Simulation summary

PET-MAD-S 1.6 (machine-learned potential) run on Ir1 Pb1 Zr1 [#189] finished: volume = 20.1 Å3/atom
LDA run on As3 Ir4 Mn1 Y2 [#115] (remark: not the ground state) finished: density of states N(E) averaged over approximately E_F ± 0.2 eV = 0.496 states/eV per atom, degree of spin polarisation around E_F = 13.57 %, maximum spin magnetic moment on a single atom = 1.808 Bohr magnetons
PBEsol run on Br3 Cl1 Cu1 Ga1 [#1] finished: formation energy = -0.83 eV/atom
EAM (force field) run on PdNi5 [P-62m] finished: volume = 11.7 Å3/atom
MS-B86bl run on Ba4AsTe2Br [I4/mmm] finished: calculated minimum direct band gap = 1.273 eV
r2SCAN run on Ge1 Ti8 [#139], +2% [110] uniaxial strain finished: density of states N(E) averaged over approximately E_F ± 0.2 eV = 1.157 states/eV per atom, energy relative to the unstrained structure = 1.589 meV per atom, applied uniaxial stress (σ > 0 for tension) = 1.558 GPa
TM run on N1 Sc1 Sn1 Ti1 [#187] finished: density of states N(E) averaged over approximately E_F ± 0.2 eV = 0.502 states/eV per atom
LDA+U run on C₁₄H₆Mn₂O₆ [#2], at 1.5 GPa (remark: doubtful) finished: orientationally averaged effective hole mass (harmonic average) = 7.138 m0